Simulation summary

With r2SCAN+rVV10, we obtain for the reaction OH* + MeSO3H → O3SMe* + H2O (surface group's replacement) on amorphous SiO2 with 4.1 OH per nm² (1.45 nm² cell) (remark: one patch of a glass that a learned potential made) a d_Si-O (new bond, final state) of 1.66 Å. With r²SCAN, we obtain for an O atom (bonded to 1 In and 3 Zn; 2.46 Å from the defect) at an O vacancy (charge +2; the missing O was bonded to 2 Ga and 3 Zn; nearest metals Zn at 2.1 Å, Ga at 2.2 Å, Zn at 2.4 Å, Zn at 2.4 Å and Ga at 2.8 Å) in amorphous InGaZnO4 of low density (5.53 g/cm³) (remark: not checked against measurements; a learned potential made the glass; includes a lasting rearrangement of the glass; without the cell's charged background, about 0.2 eV higher per unit of positive charge; with the core hole its sign may differ) an O 1s BE shift (initial state only) vs. mean O BE of the defect-free film of 0.13 eV and an initial-state chemical shift of the O 1s XPS binding energy from the same atom's defect-free value of 0.26 eV. With HSE06 (relaxed in HSE06), we obtain for substitutional F on the O site in amorphous Ga-Zn-O (Ga:Zn = 1:1) (O site originally coordinated by Ga (1.83 Å) and three Zn (1.97, 2.07 and 2.31 Å)) (remark: a learned potential made the glass; not checked against measurements; one site in one model) a V_O filling energy per ½F₂ (charge 0 vacant, +1 occupied, ε_F at the CBM, negative if energy is released) of -3.97 eV and a V_O filling energy per ½F₂ (charge +2 vacant, +1 occupied, ε_F at the CBM, negative if energy is released) of -5.97 eV. With RPBE on r2SCAN geometries, we obtain for molybdenum vacancy hopping in MoP [P6̄m2] (native-atom diffusion, not impurity diffusion) (remark: not checked against measurements; a structure wasn't relaxed in its final electronic state; a saddle isn't fully relaxed; activation energies built on it missed their lab check) a barrier to migration parallel to the (001) plane of 3.83 eV and an upper bound on the migration barrier for three-dimensional diffusion of 5.16 eV. Calculations on CH4 adsorbed on Ru(10-11) with detailed balance with unit sticking on r2SCAN+rVV10//rev-vdW-DF2 (remark: the same calculation in rev-vdW-DF2 missed its lab check on binding energies) yield a log10 of the desorption rate constant in s⁻¹ at 200 °C of 10.5, a log10 of the desorption rate constant in s⁻¹ at 300 °C of 10.9 and a log10 of the desorption rate constant in s⁻¹ at 400 °C of 11.1. Calculations on the MgCl₂ (top)/H-MoTe₂ (bottom) bilayer with antiparallel alignment and AbA BaC stacking (stacking listed bottom to top, anions in uppercase, layers strained to a common in-plane lattice constant) with optB86b-vdW (remark: not checked against measurements) yield a theoretical bandgap of 1.1 eV. With transition-state theory on r2SCAN+rVV10, we obtain for the reaction Mo(C6H6)2 → Mo(C6H6)* + C6H6 at a full inhibitor layer of (dimethylamino)trimethylsilane (bound by SiMe3(NMe2) + H* → SiC3H9* + C2H7N; 2.7 per nm²), less one molecule per cell, on amorphous Al₂O₃ surface with an OH density of 7.2 nm⁻² (1.11 nm² supercell, gas pressure 10 Pa) (remark: not checked against measurements; a structure isn't fully relaxed; from a constrained structure, not a true saddle; one patch of a glass that a learned potential made; the slab has a lower form; the true top may be higher; with estimated vibrations) a base-10 logarithm of the per-site net rate in s⁻¹ at 150 °C, assuming no competing reactions of -12.7, a base-10 logarithm of the per-site net rate in s⁻¹ at 250 °C, assuming no competing reactions of -9.7 and a base-10 logarithm of the per-site net rate in s⁻¹ at 350 °C, assuming no competing reactions of -7.6. Calculations on a surface Ru atom (bonded to 6 Al and 4 Ru, and to N and Hf of the adsorbate; 0.2 Å above the adsorbate-free surface's top heavy atom) beside intact adsorbed HfCp(NMe2)3 on clean RuAl(110) (surface coverage 1.00 nm⁻²) with PBEsol ΔSCF on r2SCAN+rVV10 geometries (remark: its lab check passed, but had no case like this; partly dissociated, with a bond stretched by over 18%; at best metastable, as a reacted form is lower) yield a Ru 3d5/2 binding energy shift relative to the substrate peak of 0.28 eV. Calculations on the vacancy–phosphorus complex (Va(N)–P(Si)) in β-N₄Si₃ (charge -1, spin 1/2, on the N site with 3 Si at a mean 1.74 Å, about C1 symmetry, nucleus: Si with 4 N at 1.72 to 1.74 Å, 5.4 Å from the atom with the most spin) with HSE (remark: this charge is never the stable one) yield a spin-up minus spin-down electron count in the atom's Voronoi cell of 0.009 electrons, a site-projected net spin of s character (PAW sphere) of 0.003 electrons, an integrated p spin density inside the atomic PAW sphere of 0.004 electrons and a N_d↑ − N_d↓ in the atom's PAW sphere of 0.001 electrons. With r2SCAN+rVV10, we obtain for charge-compensated Y/Ga co-doped polar orthorhombic ZrO₂ (Pca2_1) with Y on 3.12% and Ga on 3.12% of cation sites and vacancies on 1.56% of O sites (fully relaxed (zero stress), one Zr₃₀YGaO₆₃ SQS realization, single ferroelectric domain, Voigt axes 1 ∥ long lattice vector and 3 ∥ P counted from fluorite) (remark: not checked against measurements) an e33 of -1.35 C/m2, an e31 of -1.12 C/m2, an e32 of -1.68 C/m2, an e15 of -0.12 C/m2 and an e24 of 0.80 C/m2. With GGA-PBEsol, we obtain for Ta at the Σ5 (001) twist GB in fcc Rh (solute coverage of one atom per 0.72 nm²) (remark: the same calculation in r2SCAN missed its lab check) a solute segregation energy to the lowest-energy site from a substitutional site in bulk Rh (negative if bound) of -0.19 eV. With GGA-PBEsol, we obtain for polar orthorhombic (Pca21) Hf0.5Zr0.5O2 with La on 6.25% of the cation sites and compensating vacancies on 1.56% of the O sites (stress-free, one quasi-random Hf15Zr15La2O63 cell, lowest unconstrained path found for polarization reversal in 32 formula units) (remark: not checked against measurements) a polarization reversal barrier of 41.4 meV per formula unit. Calculations on an isolated pair of neutral Rh and Os atoms (lowest electronic state found, spin-unrestricted) with scalar-relativistic r2SCAN yield a S² expectation value at an internuclear distance of 0.4 Å of 3.98, a S² expectation value at an internuclear distance of 0.45 Å of 3.76, a S² expectation value at an internuclear distance of 0.5 Å of 3.76, a S² expectation value at an internuclear distance of 0.6 Å of 8.75, a S² expectation value at an internuclear distance of 0.7 Å of 8.75 and a S² expectation value at an internuclear distance of 0.8 Å of 4.00. With r²SCAN, we obtain for a substitutional magnesium dopant (Mg(Si)) in Si (lowest-energy structure taken separately for each charge) an elastic dipole P at charge -2, Fermi level at the valence band maximum, with P_ij = P δ_ij (positive for expansion of the host) of 6.4 eV. Calculations on NiSi [Pnma] (MnP-type phase, lattice parameters b < a < c, strained equibiaxially in tension parallel to (010), stress-free along the normal) with r²SCAN yield a stored elastic energy when biaxially strained by 0.8% of 0.6 meV per atom, a stored elastic energy when biaxially strained by 2% of 3.8 meV per atom, a stored elastic energy when biaxially strained by 2.5% of 5.9 meV per atom, a stored elastic energy when biaxially strained by 2.8% of 7.0 meV per atom, a stored elastic energy when biaxially strained by 3% of 8.1 meV per atom and a stored elastic energy when biaxially strained by 3.5% of 10.2 meV per atom. Calculations on the gas-phase DEA reaction BiOF + e⁻ → BiO⁻ + F with PBE0-D3(BJ)//ωB97X-D3(BJ) (remark: not checked against measurements) yield a 0 K thermochemical limit for the reaction of 2.49 eV. Calculations on the etch reaction InF3(s) + 3 HI(g) → InI3(g) + 3 HF(g) of InF₃ (bulk) [R-3c] with RPBE//r2SCAN+rVV10 (remark: only r2SCAN+rVV10 has a lab check's verdict) yield an overall reaction energy per atom removed of -0.73 eV. With rev-vdW-DF2, we obtain for SiH₃(NiPr₂) on a (2×1)-O overlayer at threefold hollows on Mo(110), θ_O = 1/2 ML (intact molecule, surface coverage 0.89 nm^-2) (remark: at best metastable, as a reacted form is lower in r2SCAN+rVV10) a length of the shortest adsorbate-to-surface H-Mo bond of 1.94 Å. Calculations on a carbon interstitial defect (Cᵢ) in monoclinic O₂Zr (charge +3, spin 1/2, about C1 symmetry, nucleus: Zr with 7 O at 2.02 to 2.37 Å, 4.56 Å from the atom with the most spin) with DD-PBE0 on HSE06 geometries (remark: this charge is never the stable one; the isotropic part is numerically unsure by about 3 MHz; the isotropic part lacks core polarization) yield a ⁹¹Zr isotropic hyperfine coupling constant of -7.81 MHz. With r2SCAN+rVV10, we obtain for tetragonal (P42/nmc) Hf0.5Zr0.5O2 with Y on 3.12% of the cation sites, Gd on 3.12% of the cation sites and compensating vacancies on 1.56% of the O sites (stress-free, one quasi-random Hf15Zr15YGdO63 cell) an effective coordination number of Gd of 7.9, a mean Gd bond length of 2.347 Å, an effective coordination number of O of 3.4 and a mean O bond length of 2.159 Å. Calculations on the reaction TaI₅* + SiI₃* → TaI₄* + SiI₄* on the Si-terminated TaSi₂(101̄2) surface with RPBE//rev-vdW-DF2 (remark: this method puts whole depositions too far uphill) yield an energy of reaction with all species adsorbed separately of 0.06 eV. With r2SCAN+rVV10, we obtain for wurtzite GaN with Nd on 4.17% of the cation sites (stress-free, one quasi-random Ga46Nd2N48 cell, single domain) (remark: not checked against measurements) an e33 of 0.85 C/m2, an e31 of -0.45 C/m2, an e15 of -0.34 C/m2 and an effective piezoelectric stress coefficient e31,f of a clamped film of -0.69 C/m2. Calculations on CH₃N(CH₃)CH₂C(CH₃)O on Ni(111) with r2SCAN+rVV10//rev-vdW-DF2 (remark: the same calculation in rev-vdW-DF2 missed its lab check) yield an adsorption energy ΔE_ads (exothermic negative) of -2.11 eV and a reaction energy of formation from gaseous CH₄, H₂O, NH₃ and H₂ of 4.00 eV. With harmonic transition-state theory on RPBE//rev-vdW-DF2, we obtain for decomposition of adsorbed Ir(CH₂CHCH₂)(CO) to adsorbed Ir(CO) and adsorbed CH₂CHCH₂ on the Ir(111) surface a log10(k_f/s⁻¹) at 200 °C of 3.0, a log10(k_f/s⁻¹) at 300 °C of 4.6, a log10(k_f/s⁻¹) at 400 °C of 5.8 and a log10 of the reverse reaction rate per site in s⁻¹ at unit coverages and 300 °C of 8.3.